First-principles data

With RPBE on r²SCAN geometries, we obtain for silicon at the titanium position in RuTi (Pm3̄m) (remark: not checked against measurements) a heat of solution of silicon (references: bulk Si and bulk Ti) of -0.16 eV.
With r²SCAN with a full core hole, we obtain for an O atom (neighbours Ga at 1.82 Å (which has 3 O), Zn at 1.97 Å (4 O), In at 2.26 Å (6 O); 1.74 Å from the defect) at an O vacancy (charge 0; the missing O was bonded to 1 In, 1 Ga and 1 Zn; nearest metals Ga at 1.4 Å, Zn at 2.0 Å, In at 2.0 Å, In at 3.3 Å and Zn at 3.4 Å) in amorphous phase of In-Ga-Zn-O with 2:3:1 cation stoichiometry (broadening = 1 eV, energy calibrated to expt. ZnO peak) (remark: not checked against measurements; a learned potential made the glass) a peak absorption cross section at the oxygen K edge (1st peak out of 3) of 0.98 Mb, an O K-edge absorption cross section at the 2nd of 3 peaks of 0.77 Mb and a σ_peak (O K-edge XAS, peak 3 of 3) of 0.59 Mb.
Calculations on Al on Si's site next to Si on N's site in β-Si3N4 (P63/m) (charge +1, spin 1/2, on the N site with 3 Si at a mean 1.73 Å, about C1 symmetry, nucleus: Al with 3 N at 1.77 to 1.79 Å and 1 Si at 2.49 Å, part of the defect, 2.49 Å from the atom with the most spin) with r²SCAN on HSE06 geometries (remark: this charge is never the stable one) yield a quadrupole coupling constant CQ(²⁷Al) of 23.4 MHz and a local spin population from Voronoi analysis of 0.092 electrons.
Calculations on carbon at the oxygen position complexed with scandium at the hafnium position in HfZrO₄ (Pc) (polar orthorhombic phase, Hf and Zr in alternate (001) planes, charge +2, spin 1/2, on the O site with 1 Hf and 2 Zr at a mean 2.11 Å, about C1 symmetry, nucleus: O with 1 C at 1.41 Å, 2 Zr at 2.19 to 2.35 Å and 1 Hf at 2.25 Å, 1.41 Å from the atom with the most spin) with r²SCAN on HSE06 geometries yield a ¹⁷O quadrupolar coupling constant CQ of -6.46 MHz and a local spin population from Voronoi analysis of 0.063 electrons.
With CCSD(T)//ωB97X-D3(BJ), we obtain for the gas-phase proton-transfer reaction Ta(CH₃)Cl₂F₂ + HF → TaCl₂F₃ + CH₄ (remark: the same calculation in ωB97M-V missed its lab check on transition metals' reaction enthalpies) an enthalpy of reaction at 298 K of -157.2 kJ mol⁻¹.
With LAK on r²SCAN+rVV10 geometries, we obtain for 2H-WS2 (P63/mmc) with C on 2.08% of the S sites (7.7×10²⁰ cm⁻³) (bulk layered crystal, periodic array of neutral dopants, at the undoped r2SCAN+rVV10 lattice, no spin-orbit coupling) (remark: not checked against measurements) a ΔE_CBM (doped minus undoped, host cores aligned) of 0.073 eV, an unfolded spectral weight of the conduction band minimum of 91 % and a fraction of the conduction band edge state on carbon of 0.4 %.
Calculations on an H atom (neighbours Ga at 1.57 Å (which has 3 O), Zn at 1.93 Å (4 O); nearest O at 2.43 and 2.63 Å) at an O vacancy with one H 3.4 Å away (charge 0; as H on metal; the missing O was bonded to 1 Ga and 3 Zn; the metals nearest to the vacant site are Zn at 1.7 Å, Ga at 1.8 Å, Zn at 2.0 Å, In at 3.2 Å and Ga at 3.5 Å) in amorphous In-Ga-Zn oxide (In:Ga:Zn = 3:2:1) with HSE06 on r²SCAN geometries (remark: not checked against measurements; a learned potential made the glass; this form is never the stable one in HSE06) yield an isotropic hyperfine coupling a_iso(¹H) of 3.7 MHz, a smallest-magnitude principal value of the ¹H hyperfine tensor of 2.5 MHz, a ¹H hyperfine coupling tensor principal component (intermediate in magnitude) of 2.8 MHz and a largest-magnitude principal value of the ¹H hyperfine tensor of 5.8 MHz.
Calculations on a free-standing (110) film of 6 cation layers cut from tetragonal (P42/nmc) ZrO2 (indexed on a 3.6 × 3.6 × 5.2 Å cell, with 1 × (3 O replaced by 2 N) on each face per 26 Å² cell) with r²SCAN+rVV10 (remark: not checked against measurements; it may have no barrier to the lower form; only metastable) yield a σ_surf along the 5.08 Å cell vector (tension-positive convention) of -0.81 N/m, a tension-positive surface stress at right angles to the cell's 5.08 Å side of 2.64 N/m and an absolute shear surface stress along the 5.08 Å lattice vector of 0.03 N/m.
With RPBE//r²SCAN+rVV10, we obtain for the etch step *RuI + *I → RuI2(g) (the Ru is an adatom, and takes I from the terrace) on Ru(0001) whose terrace holds 4.0 I atoms per nm² (1.01 nm² slab cell) (remark: not checked against measurements; its electronic state is in doubt) an E_rxn to the adsorbed product state of 0.17 eV and a reaction energy to the adsorbed product in its lowest form found of -0.04 eV.
With r²SCAN+rVV10, we obtain for the band of the bend of CH bonded to two C and Ir (the 4th highest in wavenumber of 8 such; one mode per cell) at the reacting site after the step O-H* + Ir(EtCp)(cod) → O-Ir(cod)* + EtCpH (cod = 1,5-cyclooctadiene) on α-cristobalite SiO₂(101) surface with 4.9 single silanol groups per nm² (1.6 nm² per periodic cell) (remark: not checked against measurements; the product may have lower forms) an infrared intensity per cell for polarization perpendicular to the surface of 57 km/mol.
Calculations on a surface Al atom (bonded to 6 Al, and to Cl of the adsorbate; 0.3 Å above the adsorbate-free surface's top heavy atom) beside the adsorbed product of the step SiCl4 → SiCl3* + Cl* on clean Al(111) surface (0.91 nm⁻² coverage) with RPBE ΔSCF on r²SCAN+rVV10 geometries (remark: its lab check passed, but had no case like this; the product may have lower forms) yield an Al 2p3/2 binding energy (referenced to the Fermi level, calibrated to one measured line) of 73.04 eV and an Al 2p3/2 chemical shift referenced to the substrate's own Al 2p3/2 line of 0.40 eV.
With TASK, we obtain for a •N≡Si2Ga dangling bond with an added F, near the interface of Si₃N₄ on polar-face GaN (interface 1, GaN (0001) (Ga face)/amorphous Si₃N₄, d = 1.1 Å into the Si₃N₄) (remark: one site in one model; one charge is only metastable; the glass itself may hold the carrier; a lower structure may be missing; a nearby site is lower; a lower state of another sort isn't counted; the defect moves or rebonds away from this site; the carrier is trapped on other atoms nearby; the same calculation in HSE06 missed its lab check) a (+1/0) charge transition level above the VBM of GaN of -0.26 eV.
With HSE06, we obtain for calcium at the gallium position complexed with lithium at the gallium position in GaN (charge -2, spin 1/2, about Cs symmetry, nucleus: N with 3 Ga at 1.88 to 1.89 Å and 1 Li at 2.00 Å, 3.11 Å from the atom with the most spin, mean of 2 alike) a ¹⁴N isotropic hyperfine coupling constant of 2.44 MHz, a dipolar hyperfine coupling T of ¹⁴N (A∥ = A_iso + 2T) of 1.17 MHz, a ¹⁴N quadrupole coupling constant e²qQ/h of -2.15 MHz, an asymmetry parameter of the electric-field-gradient (EFG) tensor of 0.08, a local spin population from Voronoi analysis of 0.019 electrons and a s-orbital spin population in the atom's PAW sphere of 0.001 electrons.
With r²SCAN+rVV10, we obtain for the reaction Si-O + H2 → Si-H + H-O of one molecule with one Si-O bond in glassy SiO_x at x = 1.75 (Si₄₀O₇₀ structural model) (one bond chosen for product stability, 1.63 Å long, coordination 4 O at the attacked Si and 2 Si at the leaving O, angle at that O 139°) (remark: this method missed its lab check on reaction energies; the glass is a bond-switching model) a free energy change of the reaction at 25 °C with every gaseous species at 1 bar of 0.93 eV, a free energy change of the reaction at 400 °C with every gaseous species at 1 bar of 1.39 eV and a free energy change of the reaction at 900 °C with every gaseous species at 1 bar of 2.01 eV.
With r²SCAN with half a core hole, we obtain for an O atom (neighbours Ga at 1.87 Å (which has 4 O), Zn at 1.91 Å (3 O), Zn at 2.07 Å (4 O), Zn at 2.10 Å (4 O); 2.84 Å from the defect) at an O vacancy (charge +2; the missing O was bonded to 4 Zn; nearest metals Zn at 1.9 Å, Zn at 2.4 Å, Zn at 2.7 Å, Zn at 2.8 Å and Ga at 3.1 Å) in amorphous ternary oxide containing gallium and zinc in a mole ratio of 1 to 5 (remark: such values missed their lab check; a learned potential made the glass; includes a lasting rearrangement of the glass) a defect-induced shift of the same atom's O K-edge onset of -0.42 eV and an O K-edge NEXAFS centroid shift referenced to the same atom without the defect of 0.25 eV.
Calculations on NO on Cp-precovered Ir(111) (1.9 Cp/nm²) (slab cell with a surface area of 1.61 nm²) with r²SCAN+rVV10//rev-vdW-DF2 (remark: the same calculation in rev-vdW-DF2 missed its lab check on clean surfaces; the layer has a lower arrangement that the search missed; the clean surface's cell may differ in width) yield an adsorption energy difference from the bare surface (positive if weaker) of -0.06 eV.
Calculations on a C atom (bonded to H and 2 C; one of 6 alike) of gaseous benzene (C6H6) (isolated molecule) with CCSD(T) with a fixed core hole on r²SCAN+rVV10 geometries yield a C 1s chemical shift referenced to the carbon atom bonded to 4 H in the free CH₄ molecule of -0.48 eV.
Calculations on an O atom (neighbours Ga at 1.89 Å (which has 4 O), Zn at 1.97 Å (4 O), Zn at 2.01 Å (4 O), In at 2.25 Å (6 O); 3.89 Å from the defect) at an O vacancy (charge +2; the missing O was bonded to 1 In, 1 Ga and 1 Zn; nearest metals Zn at 2.7 Å, Zn at 2.7 Å, Ga at 2.8 Å, In at 3.1 Å and Ga at 3.6 Å) in amorphous phase of In-Ga-Zn-O with 2:1:2 cation stoichiometry (broadening = 1 eV, energy calibrated to expt. ZnO peak) with r²SCAN with half a core hole (remark: not checked against measurements; a learned potential made the glass; includes a lasting rearrangement of the glass) yield a peak absorption cross section at the oxygen K edge (1st peak out of 2) of 1.09 Mb and an O K-edge absorption cross section at the 2nd of 2 peaks of 1.19 Mb.
Calculations on an O atom (bonded to 1 In and 2 Ga; 3.98 Å from the defect) at interstitial H (charge -1; as H on metal; nearest metals In at 1.8 Å, In at 2.3 Å, Ga at 2.4 Å, Ga at 2.6 Å and Ga at 2.9 Å) in amorphous In-Ga oxide (In:Ga = 3:1) with r²SCAN (remark: such values missed their lab check; a learned potential made the glass; it may ionize in a larger cell; usually not the lowest form at this charge) yield a ¹⁷O NMR quadrupolar coupling parameter C_Q of 4.07 MHz and an EFG tensor asymmetry of 0.73.
With ωB97M-V/SMD//B3LYP-D4, we obtain for Si(OH)₃-OH + OH⁻ in water (Si-O bond cleavage) (1 extra explicit H2O, 1 M etchant, associative mechanism) (remark: this method missed its lab check; with so few waters the barrier may be far off) a ΔG‡(25 °C, largest rise from reactants or any earlier minimum) of 47.9 kJ mol⁻¹, a log10 of the per-bond transition state theory rate in s⁻¹ at 25 °C in 1 M etchant of 4.4 and a log_10 of the second-order transition-state theory rate constant per bond in M⁻¹ s⁻¹ (25 °C, dilute limit) of 9.2.
With LAK with a full core hole on r²SCAN geometries, we obtain for an O atom (neighbours Zn at 1.95 Å (which has 4 O), Zn at 1.99 Å (4 O), Zn at 2.01 Å (4 O), Zn at 2.11 Å (4 O)) in amorphous In-Ga-Zn oxide (In:Ga:Zn = 1:3:6) (defect-free, quenched sample 6, 1 eV broadening, energy scale calibrated to ZnO's measured peak) (remark: not checked against measurements; a learned potential made the glass) a peak absorption cross section at the oxygen K edge (1st peak out of 5) of 1.20 Mb, an O K-edge absorption cross section at the 2nd of 5 peaks of 0.99 Mb, a σ_peak (O K-edge XAS, peak 3 of 5) of 0.41 Mb, a maximum cross-section of the 4th of 5 peaks in the O K-edge absorption spectrum of 0.40 Mb and a maximum cross-section of the 5th of 5 peaks in the O K-edge absorption spectrum of 0.43 Mb.
Calculations on the reaction Al(CH3)(Cp)* → Al(Cp)* + CH3* on Al/Ir-terminated IrAl(110) with harmonic transition-state theory on optB88-vdW//rev-vdW-DF2 (remark: the same calculation in rev-vdW-DF2 missed its lab check on barriers; an adsorbate's ring lies on the surface, and has nearly left its metal) yield a log10 of the forward rate coefficient in s⁻¹ at 200 °C of -2.6, a log10 of the forward rate coefficient in s⁻¹ at 300 °C of 0.1 and a log10 of the forward rate coefficient in s⁻¹ at 400 °C of 2.0.
Calculations on an O atom (bonded to 2 Zn at 1.89 to 1.96 Å and 1 In at 2.01 Å; 4.7 Å from the defect's centre; 6.3 Å into the amorphous InGaZn4O7 from the interface) at N on O's site with added H (charge 0; 6.8 Å into the amorphous InGaZn4O7 from the interface) in a stack of amorphous Al₂O₃ film on amorphous InGaZn₄O₇ with PBEsol ΔSCF on HSE06 geometries (remark: atoms' shifts narrowly missed their lab check; one small model of the interface; includes a wider rearrangement of the stack) yield a core-level shift (CLS) of O 1s from its mean binding energy inside the pristine (defect-free) amorphous InGaZn₄O₇ of -0.49 eV, an initial-state part of ΔEB(O 1s) w.r.t. the mean EB of interior sites in amorphous InGaZn₄O₇ with the defect absent of -0.61 eV and a screening contribution to the O 1s binding-energy shift with respect to the average inside the a-InGaZn₄O₇ without the defect of 0.12 eV.
With harmonic transition-state theory on RPBE//rev-vdW-DF2, we obtain for the reaction Zr(C₂H₅)Cl₃* → Zr(C₂H₄)Cl₃* + H* on Al-terminated D023-ZrAl₃(110) (remark: the barrier may be too low, as DFT didn't follow the whole path) a log10 of the forward rate coefficient in s⁻¹ at 200 °C of 7.6, a log10 of the forward rate coefficient in s⁻¹ at 300 °C of 8.6, a log10 of the forward rate coefficient in s⁻¹ at 400 °C of 9.3 and a lg(k_rev/s⁻¹) at 300 °C, site-normalised, unit coverages of 8.2.
With rev-vdW-DF2//r²SCAN+rVV10, we obtain for the reaction Ta(NMe2)5 → Ta(NMe2)4* + NMe2* (dissociative adsorption) on clean (101̄0) facet of wurtzite-phase ZnO (in-plane supercell area 1.34 nm²) (remark: r2SCAN+rVV10 missed its lab check on barriers; a lower path may exist; crowded by its periodic images) a barrier height referenced to the adsorbed state of 0.46 eV, an ETS − E(separated reactants) of -1.36 eV, a reverse barrier of 1.02 eV and an energetic span of the reaction path (largest rise from any state to a later one) of 0.46 eV.
Calculations on Be on Ga's site next to S on O's site in β-Ga2O3 (C2/m) (charge 0, spin 1/2, on the Ga site with 4 O at a mean 1.84 Å and the O site with 3 Ga at a mean 1.91 Å, about Cs symmetry, nucleus: O with 3 Ga at 1.84 to 1.95 Å, 2.89 Å from the atom with the most spin, mean of 2 alike) with DD-PBE0 on HSE06 geometries (remark: this charge is never the stable one) yield an a_iso(¹⁷O) of -14.3 MHz, an anisotropic part b of the ¹⁷O hyperfine interaction (A∥ = a_iso + 2b) of -6.74 MHz, a ¹⁷O quadrupolar coupling constant CQ of 5.29 MHz and a local spin population from Voronoi analysis of 0.040 electrons.
Calculations on the reaction NiCp(NO)* → Ni(NO)* + (Cp)* on Ni(111) with RPBE//rev-vdW-DF2 (remark: only an estimate, as no saddle converged) yield a forward activation barrier from the adsorbed reactant of 1.37 eV and a transition-state energy referenced to the vapor-phase reactant of 0.81 eV.
With r²SCAN, we obtain for interstitial O paired with Ti substituting for Al in RuAl (Pm3̄m) (CsCl structure type, 108 lattice sites, pair separation 4.52 Å, no common host nearest neighbours, O with 2 Al and 1 Ru nearest neighbours) a V_rel(pair) − ΣV_rel(isolated defects) of 0.1 Å³, a largest shift in position of any host atom of 0.32 Å, a Bader charge on Ti of 1.46 e, a minimum Ti-Ru distance of 2.59 Å, an off-centre shift of titanium relative to its lattice site of 0.02 Å and a Bader charge on O of -1.42 e.
With LAK on r²SCAN geometries, we obtain for an O atom (bonded to 2 In and 2 Zn; 3.08 Å from the defect) at an O vacancy holding one H (charge -1; as H on metal; the missing O was bonded to 2 In, 1 Ga and 1 Zn; nearest metals Ga at 1.8 Å, In at 2.1 Å, In at 2.2 Å, Zn at 2.2 Å and In at 3.5 Å) in amorphous In-Ga-Zn oxide (In:Ga:Zn = 5:1:3) (remark: such values missed their lab check; a learned potential made the glass; it may ionize in a larger cell; metals trap two of the electrons, and in HSE06 such forms are almost never as stable as charge +1) a ¹⁷O NMR quadrupolar coupling parameter C_Q of 0.72 MHz.
Calculations on dissociation of cyclic CH(SiH₂)CHCHCHCH* into (Cp)* + SiH₂* on Si/Ti-terminated Ti₅Si₃(0001) with optB88-vdW//rev-vdW-DF2 (remark: the same calculation in rev-vdW-DF2 missed its lab check; the program warned about an electronic state) yield a forward activation barrier from the adsorbed reactant of 0.47 eV.
Calculations on the reaction Al-O + H2S → Al-SH + H-O of one molecule with one Al-O bond in LaAlO₃ with an amorphous structure (at a representative 1.72 Å Al–O bond, with the attacked Al coordinated by 4 O, and the leaving O by 1 Al and 2 La at 127° and 127° to that bond) with r²SCAN+rVV10 (remark: a learned potential made the glass; other bonds change too; the molecule falls apart with no barrier; the attacked bond doesn't fully break; includes a lasting rearrangement of the glass) yield a ZPVE contribution to the reaction energy ΔEr (w.r.t. the gas-phase reactant and guest-free glass) of 0.20 eV.
Calculations on the reaction of F⁻ with SiF₂-NH in ring SiF₂NH(SiH₂NH)₃ in water, cleaving the Si-N bond (cluster model of silicon nitride) (3 additional explicit water molecules, 1 M etchant, associative mechanism) with PBE0-D3(BJ)/SMD//B3LYP-D4 (remark: this method missed its lab check; ωB97M-V's Si-N barriers are far below those from measured etch rates) yield a free energy of activation ΔG_act (25 °C, max. rise from reactants or any prior minimum, even off-path) of 67.0 kJ mol⁻¹ and a log10 of the per-bond transition state theory rate in s⁻¹ at 25 °C in 1 M etchant of 1.1.